First-principles data

- LiNiH$_{2}$ (space group P4/mmm): DFT (PBEsol) ρ$_{max}$/ρ$_{min}$ over crystal directions 3.30, phonon-limited resistivity along the most conductive direction at 300 K 6.27 micro-ohm cm, line resistivity at 8 nm linewidth and 300 K (square cross-section) 10.7 micro-ohm cm
- ThIrBeSi$_{2}$ (space group I4mm): r2SCAN+rVV10 mean atomic volume 17 A^3/atom
- CsTlSe (space group P63mc): hybrid DFT (HSE06) calculated E$_{g}$ 2.1 eV
- Ba$_{2}$AgPS (space group P6$_{3}$/mmc): BEEF-vdW total magnetic moment per atom 0.0 μ_B/atom
- K3SbS4 (space group I-43m): r2SCAN+rVV10 density ρ 2.72 g/cc, formation energy with respect to competing phases 6 meV/atom, atomisation energy per atom 3.31 eV atom⁻¹
- SrS$_{5}$O$_{16}$ (space group P1): hybrid DFT (HSE06) calculated E$_{g}$ 7.0 eV
- MnSn$_{2}$F$_{6}$ (space group Ccc2): DFT (r2SCAN) calculated E$_{g}$ 3.1 eV
- Li$_{2}$SrTe$_{2}$ (space group P$\bar{3}$m1): hybrid DFT (HSE06) calculated E$_{g}$ 3.2 eV
- PrNi$_{2}$Si$_{2}$ (space group I4/mmm): DFT (r2SCAN) intrinsic resistivity at 300 K 19 micro-ohm cm
- LiH (space group P63/mmc): DFT (r2SCAN) bulk elastic modulus 30 GPa [measured: LiH (Fm-3m): bulk modulus = 33.8 GPa (polycrystal, 298 K, isothermal, 6Li isotope, Murnaghan fit, static compression)]
- CaPtP (space group P$\bar{6}$m2): r2SCAN, for the best-conducting or the mean polarisation (remark: above a zero of ε1 at 1.06 eV that is too damped to count) first plasmon energy E$_{p}$ (best-conducting or mean polarisation) 14.60 eV
- Cs$_{2}$CaSnH$_{6}$ (space group P4mm): DFT (r2SCAN) mean atomic volume 21 A^3/atom